With DFT-PBEsol, we obtain for hexagonal BaPbSe2 in P6_3/mmc, no. 194 a cell volume per atom of 31.5 Å³ per atom.
With r2SCAN+rVV10, we obtain for layered perovskite O4Sr2V (ε_biax = +1% in the (001) plane) a magnetization M of 0.14 μ_B/atom.
Calculations on NaGaSe2 in P-3m1 with DFT-PBEsol (remark: doubtful) yield an average ε∞ of 8.597, a lattice thermal conductivity in the c direction at 300 K of 1.396 W/mK and a zero-frequency electronic refractive index (directional average) of 2.932.
Experiment gives Nb2Pt (P42/mnm) at ambient pressure a band gap of 0 eV (a metal, no gap). Calculations on Nb2Pt in I4/mcm (at 3 GPa) with DFT-HSE06 yield a calculated energy gap of 0.00 eV.
With revPBE0, we obtain for SrZrAs2O8 in C2/m (at 8 GPa) a calculated Eg^dir of 6.463 eV.
With r2SCAN+SOC, we obtain for orthorhombic AlRuZr in Cmcm, no. 63 an enthalpy of formation of -0.69 eV/atom.
With PET-OMat-S (machine-learned potential), we obtain for orthorhombic AsBi2Ga3 in Cmc2_1, no. 36 (remark: without LO-TO splitting) a highest optical phonon frequency at Γ of 224 cm-1.
Calculations on Pb4CdSTe4 in R3m (+1.2% shear strain between [11-20] and [1-100]) with DFT-PBEsol yield an E_strained − E_unstrained of 0.279 meV/atom and a shear stress component of 0.245 GPa.
With SevenNet-0 (machine-learned potential), we obtain for rhombohedral CsI6K2La in R3, no. 146 an enthalpy of formation of -1.68 eV/atom.
With HSE06+D3(BJ), we obtain for trigonal Pd3PtS8 in P-3m1, no. 164 a density of states N(E) averaged over approximately EF ± 0.4 eV of 0.164 states/eV per atom.
With r2SCAN+rVV10+SOC, we obtain for trigonal BrCaNSr in P-3m1, no. 164 (remark: doubtful) a direction-averaged hole mass mh (harmonic mean) of 4.435 mₑ.
With rVV10, we obtain for monoclinic gallium germanium telluride in C2/m, no. 12 (uniaxial strain ε = +2.25% along [100]) (remark: doubtful: it relaxed to a cell whose proportions differ from the given one's by over 8%) a cell volume per atom of 29.5 Å³ per atom.
As measured, LiNbO3 (R3c) has a smallest direct gap of 3.9 eV (single crystal, 298 K, direct transition). Calculations on ferroelectric lithium metaniobate in R3c, no. 161 with QSGW yield a calculated Eg^dir of 6.372 eV.
Calculations on Lu4Au3Li in P4/mmm with DFT-PBEsol yield a cell volume per atom of 21.4 Å³ per atom.
With mBEEF, we obtain for orthorhombic Al3GaN3P in Amm2, no. 38 (remark: doubtful: so small a gap may close between the k-points) a calculated energy gap of 0.05 eV.
Calculations on MoTaAlC in P63mc with HISS+SOC yield a density of states N(E) averaged over approximately EF ± 0.2 eV of 0.314 states/eV per atom.